Computed values

[r2SCAN meta-GGA] CdTe [F-43m], in shear on (001) along [100], other stresses relaxed: length of the most stretched Cd–Te bond at 17.5% shear strain = 2.890 angstrom, length of the most stretched Cd–Te bond at 21% shear strain = 2.905 angstrom, length of the most stretched Cd–Te bond at 24.5% shear strain = 2.920 angstrom, length of the most stretched Cd–Te bond at 25.8% shear strain = 2.925 angstrom, length of the most stretched Cd–Te bond at 26.5% shear strain = 2.924 angstrom, length of the most stretched Cd–Te bond at 26.9% shear strain = 2.924 angstrom